DFT results

PBEsol predicts that disorder due to antisite defects in ZrSi in No. 63 (degree of long-range order η = 0.75, 1 for perfect order, 0 for a random alloy) (remark: the lattice partly rebuilt itself on relaxing; a cell changed shape, which a film might not allow) has a DOS at E_F of 0.51 states/(eV atom) and a total energy per atom referenced to the perfect lattice of 0.352 eV/atom. PBEsol predicts that Si randomly substituted for Ru in Ru in No. 194 (concentration of 12.0 per 100 host sites) has a DOS at E_F of 0.84 states/(eV atom). r2SCAN on PBEsol geometries gives amorphous Cu50Si50 (a-Cu50Si50) (prepared by the melt-quenching technique) (remark: a learned potential made the glass) a density of states at the Fermi energy N(E_F) of 0.26 states/(eV atom). LDA on PBEsol geometries gives Ni randomly substituted for Si in Ni2Si in No. 62 (3.1 defects per 100 lattice sites, i.e. 9% of the Si sublattice) a DOS at E_F of 0.43 states/(eV atom). PBEsol on rescaled r2SCAN geometries gives a suspended (0001)-oriented film, 0.8 nm in thickness, of MoP in No. 187 (5 atomic layers, Mo-terminated on both sides, ordered Cl adlayer of 5.5 atoms/nm² on the top surface) a DOS at E_F per conductor atom of 1.05 states/(eV atom). r2SCAN on PBEsol geometries gives randomly placed Si vacancies in NiSi2 in Fm-3m (2.9 per 100 lattice sites, or 4% of the Si sites) a DOS at E_F of 0.22 states/(eV atom). r2SCAN on PBEsol geometries predicts that Cl randomly substituted for Cu in Cu in No. 225 (concentration of 2.9 per 100 host sites) has a DOS at E_F of 0.28 states/(eV atom). PBEsol on rescaled r2SCAN geometries gives a free-standing 0.77 nm diameter [001] nanowire of WSi2 in I4/mmm (27 atoms per repeat, as W9Si18) (remark: run without spin, though it may be magnetic) a DOS at E_F of 0.867 states/(eV atom). LDA on PBEsol geometries predicts that amorphous IrSi (melt-quenched) (remark: a learned potential made the glass) has a density of states at the Fermi energy N(E_F) of 0.29 states/(eV atom) and an energy above the Pnma crystal of 0.259 eV/atom. RPBE on rescaled r2SCAN geometries gives a freestanding [100]-oriented nanowire, 0.78 nm in diameter, of CoSi in No. 198 (modeled as a periodic Co10Si10 cell of 20 atoms) (remark: functionals differ widely on its moments; another spin state competes) a DOS at E_F of 0.720 states/(eV atom). PBEsol on rescaled r2SCAN geometries gives a suspended (110)-oriented film, 1.78 nm in thickness, of Mo in No. 229 (8 atomic planes, ordered array of 7.1 H adatoms per nm² on the upper surface) a DOS at E_F per conductor atom of 0.755 states/(eV atom). PBEsol on rescaled r2SCAN geometries predicts that a freestanding [0001]-oriented nanowire, 0.96 nm in diameter, of Pd2Si in No. 189 (modeled as a periodic Pd12Si6 cell of 18 atoms) has a DOS at E_F of 0.367 states/(eV atom). r2SCAN on PBEsol geometries predicts that randomly placed Ni vacancies in NiAl in Pm-3m (11.8 per 100 lattice sites, or 24% of the Ni sites) has a DOS at E_F of 0.36 states/(eV atom). r2SCAN predicts that a free-standing 1.83 nm thick (100) film of Nb in Im-3m (11 atomic layers) has a DOS at E_F of 1.10 states/(eV atom). r2SCAN on PBEsol geometries predicts that Si randomly substituted for Hf in HfSi2 in No. 63 (5.9 defects per 100 lattice sites, i.e. 18% of the Hf sublattice) (remark: many defects may have changed form on relaxing) has a DOS at E_F of 0.21 states/(eV atom). r2SCAN on PBEsol geometries gives randomly placed N vacancies in Mo2N in I41/amd (12.0 per 100 lattice sites, or 36% of the N sites) (remark: the perfect host distorts too; even the perfect host changes shape in PBEsol, so it may not keep this structure; a cell changed shape, which a film might not allow) a DOS at E_F of 0.62 states/(eV atom).